Simulation summary

Calculations on the H migration step along O–Al_Si–O in a-SiO2 (Al for Si⁴⁺, model E, site 31, θ(Si–O–Si) = 120°, 120°) with PET-MAD (a learned potential) yield a reaction energy of the hop of 0.343 eV and a migration barrier of 1.11 eV.